Q: What does r²SCAN give for Y₃RhPt₂In₂Sn (Amm2)?
A: The reflectance (λ = 450 nm) is 49 %, the reflectance (λ = 550 nm) is 48 %, the reflectance (λ = 633 nm) is 47 % and the reflectance (λ = 650 nm) is 46 %.

Q: What does r²SCAN give for Sr2Pd3Si2 (C2/m)?
A: The reflectance (λ = 450 nm) is 39 %, the reflectance (λ = 550 nm) is 44 %, the reflectance (λ = 633 nm) is 49 % and the reflectance (λ = 650 nm) is 52 %.

Task: estimate the r²SCAN result for PtCuZn (Imm2).
Answer: reflectance (λ = 450 nm) 54 %, reflectance (λ = 550 nm) 59 %, reflectance (λ = 633 nm) 63 % and reflectance (λ = 650 nm) 63 %

Q: What does r²SCAN give for Au7GeBi2 (P-4m2)?
A: The reflectance (λ = 450 nm) is 59 %, the reflectance (λ = 550 nm) is 67 %, the reflectance (λ = 633 nm) is 71 % and the reflectance (λ = 650 nm) is 72 %.